Calculated properties

With rev-vdW-DF2, we obtain for a 2D sheet of monoclinic Sn3PtSe8 (C2/m, no. 12) (2L) an ionization potential of 5.99 eV.
With DFT (r2SCAN), we obtain for the (001) face of rocksalt zirconium mononitride (13.7 Å thick film) a work function Φ of 2.13 eV. As measured, ZrN (Fm-3m) has a work function of 3.9 eV.